DFT results

## hydroxylated (001) surface of monoclinic HfO2 with 7.6 bridging OH groups per nm², N atom (bonded to 2 C and Hf, and to Hf of the surface) of intact adsorbed HfCp(NMe2)3, at a coverage of 0.95/nm²
HSE06 ΔSCF on r2SCAN+rVV10 geometries results
remark: not checked against measurements; partly dissociated, with a bond stretched by over 18%; at best metastable, as a reacted form is lower
N 1s binding-energy shift relative to gas-phase HfCp(NMe2)3 (N bonded to 2 C and Hf), averaged over 3 atoms of this kind: -0.20 eV